Computed values

crystal  case  theory  remark  result
amorphous SiO2 surface with an OH density of 4.1 nm⁻²  reaction O-H* + MoOF4 → O-MoF4(OH)*, 1.45 nm² supercell, gas pressure 10 Pa  transition-state theory on HSE06-D3(BJ)//r2SCAN+rVV10  r2SCAN+rVV10 missed its lab check on sticking probabilities; one patch of a glass that a learned potential made; the slab has a lower form; with estimated vibrations  log10 of the rate constant of the reaction from the adsorbed state in s⁻¹ (250 °C) 5.6
amorphous Si3N4 with 4.3 NH2 and 4.3 NH per nm²  reaction [C5H9O2]* + MoO2Cl2 → Cl* + [C5H9O2]MoO2Cl at a full inhibitor layer of pivalic acid (bound by tBuCOOH + NH2* → C5H9O2* + NH3; 3.4 per nm²), less one molecule per cell,, 1.16 nm² cell, gas at 10 Pa  transition-state theory on rev-vdW-DF2//r2SCAN+rVV10  not checked against measurements; from a constrained structure, not a true saddle; its edge-sharing tetrahedra may be unusually reactive; one patch of a glass that a learned potential made; the slab has a lower form; with estimated vibrations  log10 of the rate constant of the reaction from the adsorbed state in s⁻¹ (400 °C) 3.0
amorphous Al2O3 with 7.2 OH per nm²  reaction [CH3O3S]* + MoO2Cl2 → Cl* + [CH3O3S]MoO2Cl at a full inhibitor layer of methanesulfonic acid (bound by MeSO3H + OH* → CH3SO3* + H2O; 3.6 per nm²), less one molecule per cell,, 1.11 nm² cell, gas at 10 Pa  transition-state theory on ωB97M-V//r2SCAN+rVV10  not checked against measurements; one patch of a glass that a learned potential made; the slab has a lower form; with estimated vibrations  log10 of the rate constant of the reaction from the adsorbed state in s⁻¹ (400 °C) -0.2
amorphous HfO2 surface with an OH density of 6.7 nm⁻²  reaction O-H* + Hf(NEtMe)4 → O-Hf(NEtMe)3* + HNEtMe (Hf(NEtMe)4 = tetrakis(ethylmethylamido)hafnium) at a full inhibitor layer of acetic acid (bound by AcOH + OH* → C2H3O2* + H2O; 6.7 per nm²), less one molecule per cell,, 1.19 nm² supercell, gas pressure 10 Pa  transition-state theory on optB88-vdW//r2SCAN+rVV10  not checked against measurements; a surface atom is drawn up, over an unknown barrier; crowded by its periodic images; from a constrained structure, not a true saddle; one patch of a glass that a learned potential made; the true top may be higher; with estimated vibrations  log10 of the rate constant of the reaction from the adsorbed state in s⁻¹ (250 °C) 4.2